Computed values

DFT (LDA) run on Ag₂Cu₃In (010) surface in #8, 4.6 Å film (remark: doubtful: it includes the strain energy of another functional's geometry) finished: surface energy per unit area = 1.39 J/m^2
DFT-HSE06 run on Au₉Sn (010) surface in #12, 4.2 Å film (remark: doubtful: it includes the strain energy of another functional's geometry) finished: surface energy per unit area = 0.89 J/m^2
PET-OMat-S (machine-learned potential) run on FeSi in #221, Co-on-Fe substitution, 1 in 16 finished: substitutional energy = 0.24 eV
DFT (LDA) run on Zr₃V₂C₅ in #12, N-on-C substitution (next to 3 V and 3 Zr), 1 in 15 finished: density of states within about 0.4 eV of the Fermi energy = 0.378 states/eV per atom
DFT-HSE06 run on Ga₃Al₂N₂SbP₂ in #8 finished: density of states within about 0.4 eV of the Fermi energy = 0.071 states/eV per atom
DFT-HSE06 run on Mg6ZnGa in C2/m, neutral B interstitial, 32-atom cell, from the pure elements (remark: doubtful: it includes the strain energy of another functional's geometry) finished: formation energy E_f = 1.05 eV
AM05 run on MgZr₅Zn₄ (101) surface in #123, 13.0 Å film (remark: doubtful: it includes the strain energy of another functional's geometry) finished: surface energy per unit area = 1.95 J/m^2
DFT-r2SCAN run on CdZn7Se2Te6 in Pmm2, neutral Se vacancy (site 2 of 2), 32-atom cell, from the pure elements finished: formation energy E_f = 3.53 eV
DFT-r2SCAN run on Sn₃SiGe in #44 finished: mean atomic volume = 29.1 Å^3/atom
HSEsol run on TiW₃ (010) surface in #71, 8.9 Å film finished: calculated energy band gap = 0.00 eV
DFT-r2SCAN run on ZrPt6Sn in P4/mmm, Hf substituting for Zr, 1 in 4 finished: substitutional energy = -0.15 eV
DFT-HSE06 run on Ca2NH in R-3m, (11-20) surface, 7.1 Å film finished: surface energy per unit area = 1.19 J/m^2
LAK run on MgZnGeO4 in Cm finished: CBM effective mass = 0.32 m₀
DFT-PBEsol run on ScPt₅Zn₄ in #123 finished: C33 = 244.2 GPa, C44 = 90.16 GPa, Poisson's ratio (Voigt–Reuss–Hill average) = 0.331, vL (polycrystal) = 4.451 km/s, aggregate shear-wave velocity VS = 2.238 km/s, elastic Debye temperature θD = 306.5 K
DFT-HSE06 run on Sr₂PtAl in #160, neutral native Sr interstitial, 28-atom cell finished: density of states within about 0.4 eV of the Fermi energy = 0.674 states/eV per atom
GFN1-xTB (tight binding) run on AlInGa3P5 in Cm finished: excess enthalpy over a mechanical mixture of Imm2 In₂Ga₃P₅ and Imm2 Al₂Ga₃P₅ = -45.67 meV per atom
SOGGA11 run on SrInGaO₄ in #74 finished: mean atomic volume = 14.3 Å^3/atom
DFT-r2SCAN run on MnNiGe (001) surface in #62, 10.5 Å film finished: electron work function = 4.43 eV
DFT-r2SCAN run on LaRh₂Zn₅ (010) surface in #71, 11.2 Å film finished: calculated energy band gap = 0.00 eV
DFT-HSE06 run on CsInBr3 in P-1, (001) surface, 8.7 Å film finished: calculated energy band gap = 3.77 eV
PET-OMat-S (machine-learned potential) run on Ag₂InSe₂S in #9 finished: lowest optical phonon frequency at Γ (imaginary shown as negative) = 31.12 cm^-1
DFT-r2SCAN run on LaNiSiN in #129, neutral Si-on-Ni antisite, 32-atom cell finished: density of states within about 0.4 eV of the Fermi energy = 0.344 states/eV per atom
DFT-PBEsol run on Sr3In2As4 in C2/m, neutral Sr vacancy (5-fold site), 27-atom cell (remark: doubtful) finished: total magnetization of the cell = 0.203 Bohr magnetons, maximum atom-resolved spin moment = 0.037 Bohr magnetons
DFT-r2SCAN run on Ba₃TaN₃ in #63 finished: harmonic mean of the directional hole effective masses = 0.969 m₀
HSE12s run on SnSe₅ in #12, ultrathin sheet, 1 layer finished: ionisation energy = 6.21 eV
HISS run on La₃CSb (101̄0) surface in #194, 6.0 Å film (remark: doubtful: it includes the strain energy of another functional's geometry) finished: surface energy per unit area = 0.53 J/m^2
rVV10 run on TaSnPt₂Se₈ in #6, ultrathin sheet, 2 layers finished: density of states within about 0.2 eV of the Fermi energy = 0.274 states/eV per atom
DFT-r2SCAN run on teepleite (Na₂H₄BO₄Cl), Se-on-Cl substitution, 1 in 4 finished: lattice constant a = 7.274 Å, c lattice constant = 4.816 Å, average nearest-neighbor distance at the 4-coordinate dopant site = 2.313 Å, relative change in volume per atom = 1.808 %
r2SCAN+D3(BJ) run on Mg2YPd4Al in R-3m (remark: doubtful: it includes the strain energy of another functional's geometry) finished: E_form = -0.81 eV per atom
EAM (force field) run on ZrPt8 in I4/mmm, (110) surface, 11.9 Å film finished: surface energy per unit area = 2.06 J/m^2
r2SCAN+rVV10 run on AlB₂N₂P in #156 finished: lattice constant a = 2.659 Å, c lattice constant = 20.33 Å
DFT-HSE06 run on TiTaWMo in #216, Cr-on-Mo substitution, 1 in 8 (remark: doubtful) finished: substitutional energy = 0.23 eV